Calculated properties

With MACE-MPA-0 (machine-learned potential), we obtain for α-quartz SiO2 (space group P3221) an enthalpy of formation of -2.97 eV/atom. In experiments on it, the formation enthalpy is -911 kJ/mol, or -3.15 eV/atom (α-quartz, 298 K). With CHGNet 0.3.0 (machine-learned potential), we obtain for hexagonal lanthanum chloride (space group P63/m) (-2.4% (0001) biaxial strain) a V/N of 26.9 Å³ per atom.